First-principles data

DFT (r2SCAN) run on Co2Eu2O2SSe (space group P3m1, trigonal) finished: oxygen 2p occupation number per atom = 4.9, centroid of the occupied O 2p PDOS (E_F = 0) = -4.69 eV, selenium 4p occupation number per atom = 4.8, centroid of the occupied Se 4p PDOS (E_F = 0) = -4.09 eV, sulfur 3p occupation number per atom = 4.8, centroid of the occupied S 3p PDOS (E_F = 0) = -4.54 eV
DFT (r2SCAN) run on Co2Ni5 (space group C2/c, monoclinic) finished: saturation magnetisation μ_0M_s = 1.17 T, spin polarisation at the Fermi level = -74 %
r2SCAN+rVV10 run on Ba2BiGaP (space group P2_1/m, monoclinic) finished: elastic stiffness C44 = 21.1 GPa, elastic stiffness C55 = 15.5 GPa, elastic stiffness C66 = 14.3 GPa, elastic stiffness C15 = 6.0 GPa, elastic stiffness C25 = -4.1 GPa, elastic stiffness C35 = 3.8 GPa
r2SCAN+rVV10 run on Cs6O2Te (space group P31m, trigonal) finished: theoretical E_g^dir (with SOC) = 1.81 eV